{"compound": "c-Hf₃N₄", "system": "Li incorporated on the Hf sublattice (Li_Hf), 1 in 12", "method": "LDA+U", "remark": "doubtful", "net spin magnetic moment per cell [μB]": 0.259, "highest spin moment of any atom [μB]": 0.038}
{"compound": "rock-salt SrO", "system": "Bi incorporated on the Sr sublattice (Bi_Sr), 1 in 16", "method": "TPSS", "remark": "doubtful: the moment doesn't fit the electron count, so bands are partly filled on this k-mesh", "net spin magnetic moment per cell [μB]": 0.778, "highest spin moment of any atom [μB]": 0.026}
{"compound": "Ca₂IrNiO₆", "space_group": "C2/m", "system": "Ru incorporated on the Ir sublattice (Ru_Ir), 1 in 4", "method": "r2SCAN+rVV10", "net spin magnetic moment per cell [μB]": 17, "highest spin moment of any atom [μB]": 1.723}
{"compound": "Ba2GeP2", "space_group": "P21/c", "system": "B substituting for Ge, 1 in 8", "method": "DFT-r2SCAN", "net spin magnetic moment per cell [μB]": 1, "highest spin moment of any atom [μB]": 0.087}
{"compound": "NaBiHf₂O₆", "space_group": "C2/m", "system": "neutral Na-on-Hf antisite defect (Na_Hf), 30-atom cell", "method": "DFT-PBEsol", "remark": "doubtful", "net spin magnetic moment per cell [μB]": 0.333, "highest spin moment of any atom [μB]": 0.043}
{"compound": "CdAs2", "space_group": "I4122", "system": "Mn substituting for As, 1 in 16", "method": "DFT-PBEsol", "net spin magnetic moment per cell [μB]": 4, "highest spin moment of any atom [μB]": 3.414}
{"compound": "AgCr₄AlS₈", "space_group": "F4̄3m", "system": "neutral Al-on-Cr antisite defect (Al_Cr), 28-atom cell", "method": "DFT-r2SCAN", "remark": "not the ground state", "net spin magnetic moment per cell [μB]": 21, "highest spin moment of any atom [μB]": 2.906}
{"compound": "CsLaTe2", "space_group": "R3m", "system": "Bi substituting for Te (site 1 of 2), 1 in 14", "method": "PBE0", "net spin magnetic moment per cell [μB]": 1, "highest spin moment of any atom [μB]": 0.491}
{"compound": "GeS₂", "space_group": "Pc", "system": "Br incorporated on the S sublattice (Br_S) (site 7 of 12), 1 in 24", "method": "DFT (LDA)", "remark": "doubtful", "net spin magnetic moment per cell [μB]": 0.333, "highest spin moment of any atom [μB]": 0.127}
{"compound": "CsTlZn₂Sb₂", "space_group": "P3̄m1", "system": "neutral Zn vacancy defect (Vac_Zn), 24-atom cell", "method": "DFT-PBEsol", "remark": "doubtful: the moment doesn't fit the electron count, so bands are partly filled on this k-mesh", "net spin magnetic moment per cell [μB]": 0.967, "highest spin moment of any atom [μB]": 0.086}
{"compound": "Sn₂Si₅", "space_group": "C2/m", "system": "P incorporated on the Si sublattice (P_Si) (site 2 of 5), 1 in 30", "method": "DFT-r2SCAN", "remark": "doubtful", "net spin magnetic moment per cell [μB]": 0.250, "highest spin moment of any atom [μB]": 0.025}
{"compound": "CsHSe", "space_group": "R3m", "system": "neutral H interstitial (Hᵢ), 36-atom cell", "method": "SCAN+rVV10", "net spin magnetic moment per cell [μB]": 1, "highest spin moment of any atom [μB]": 0.511}
{"compound": "LaO₂", "space_group": "C2/m", "system": "P incorporated on the O sublattice (P_O) (5-fold site), 1 in 36", "method": "DFT-r2SCAN", "net spin magnetic moment per cell [μB]": 1, "highest spin moment of any atom [μB]": 0.144}
{"compound": "Cs₂SiF₆", "space_group": "Fm3̄m", "system": "Al incorporated on the Si sublattice (Al_Si), 1 in 4", "method": "BEEF-vdW", "net spin magnetic moment per cell [μB]": 0.997, "highest spin moment of any atom [μB]": 0.138}
{"compound": "β′-MoO₃", "system": "Mg incorporated on the Mo sublattice (Mg_Mo) (site 1 of 2), 1 in 8", "method": "DFT-r2SCAN", "net spin magnetic moment per cell [μB]": 4, "highest spin moment of any atom [μB]": 1.469}
{"compound": "Rb2CdPb", "space_group": "Cmcm", "system": "neutral Rb vacancy, 32-atom cell", "method": "DFT-HSE06", "remark": "doubtful", "net spin magnetic moment per cell [μB]": 1}
{"compound": "ReSTe", "space_group": "I4̄m2", "system": "Co incorporated on the Re sublattice (Co_Re), 1 in 8", "method": "r2SCAN+rVV10", "remark": "doubtful: the moment doesn't fit the electron count, so bands are partly filled on this k-mesh", "net spin magnetic moment per cell [μB]": 1.333, "highest spin moment of any atom [μB]": 1.384}
{"compound": "ordered AlTa₀.₅Nb₀.₅O₄", "space_group": "C2", "system": "neutral Al vacancy defect (Vac_Al) (site 1 of 2), 24-atom cell", "method": "DFT-PBEsol", "net spin magnetic moment per cell [μB]": 2.969, "highest spin moment of any atom [μB]": 0.442}
{"compound": "Al₂S₃", "space_group": "R3̄", "system": "Ge incorporated on the Al sublattice (Ge_Al) (site 2 of 3), 1 in 16", "method": "DFT-r2SCAN", "net spin magnetic moment per cell [μB]": 1, "highest spin moment of any atom [μB]": 0.230}
{"compound": "Ag₂W₂O₇", "space_group": "P1̄", "system": "Co incorporated on the Ag sublattice (Co_Ag) (site 1 of 2), 1 in 8", "method": "PBEsol+U", "remark": "doubtful: the moment doesn't fit the electron count, so bands are partly filled on this k-mesh", "net spin magnetic moment per cell [μB]": 2.977, "highest spin moment of any atom [μB]": 2.667}
{"compound": "stibnite Sb2S3", "space_group": "Pnma", "system": "C substituting for S (2-fold site), 1 in 24", "method": "DFT (LDA)", "remark": "doubtful", "net spin magnetic moment per cell [μB]": 0.070}
{"compound": "Ca3MgO4", "space_group": "P4/mmm", "system": "N substituting for O (next to 6 Ca), 1 in 16", "method": "DFT-PBEsol", "net spin magnetic moment per cell [μB]": 1, "highest spin moment of any atom [μB]": 0.644}
{"compound": "SrCl4", "space_group": "P-1", "system": "Te substituting for Cl (site 3 of 4), 1 in 24", "method": "AM05", "net spin magnetic moment per cell [μB]": 1, "highest spin moment of any atom [μB]": 0.444}
{"compound": "MgZrNb₂O₈", "space_group": "P2", "system": "vanadium incorporated on the Zr sublattice, 1 in 4", "method": "DFT-r2SCAN", "net spin magnetic moment per cell [μB]": 1, "highest spin moment of any atom [μB]": 0.840}
{"compound": "FrPbF₃", "space_group": "R3c", "system": "neutral Fr vacancy defect (Vac_Fr), 30-atom cell", "method": "TASK", "remark": "doubtful: the moment doesn't fit the electron count, so bands are partly filled on this k-mesh", "net spin magnetic moment per cell [μB]": 0.559, "highest spin moment of any atom [μB]": 0.090}
{"compound": "RbIO3", "space_group": "Pmn21", "system": "F substituting for O (2-fold site), 1 in 24", "method": "PBEsol+D3", "net spin magnetic moment per cell [μB]": 1, "highest spin moment of any atom [μB]": 0.420}
{"compound": "hafnon (HfSiO₄)", "system": "Ru incorporated on the Si sublattice (Ru_Si), 1 in 8", "method": "r2SCAN+D3(BJ)", "net spin magnetic moment per cell [μB]": 2, "highest spin moment of any atom [μB]": 1.055}
{"compound": "Mg₂TiO₄", "space_group": "Pbam", "system": "Nb incorporated on the Ti sublattice (Nb_Ti), 1 in 4", "method": "DFT-r2SCAN", "remark": "doubtful", "net spin magnetic moment per cell [μB]": 1}
{"compound": "wurtzite-stannite Cu₂CdGeS₄", "space_group": "Pmn2₁", "system": "Br incorporated on the S sublattice (Br_S) (site 2 of 3), 1 in 16", "method": "DFT-PBEsol", "net spin magnetic moment per cell [μB]": 0.926, "highest spin moment of any atom [μB]": 0.168}
{"compound": "K₂MgH₄Cr₂O₁₀", "space_group": "P1̄", "system": "Ta incorporated on the Cr sublattice (Ta_Cr), 1 in 6", "method": "DFT-PBEsol", "remark": "doubtful: the cell isn't fully relaxed", "net spin magnetic moment per cell [μB]": 1, "highest spin moment of any atom [μB]": 0.275}
{"compound": "cubic Si₃N₄", "system": "Rh incorporated on the Si sublattice (Rh_Si) (4-fold site), 16.7% Rh", "method": "AM05", "remark": "doubtful", "net spin magnetic moment per cell [μB]": 0.200, "highest spin moment of any atom [μB]": 0.085}
{"compound": "Mo₃VSe₈", "space_group": "P6̄m2", "system": "neutral Mo vacancy defect (Va_Mo) (site 1 of 2), 36-atom cell", "method": "r2SCAN+rVV10", "remark": "doubtful", "net spin magnetic moment per cell [μB]": 4.869}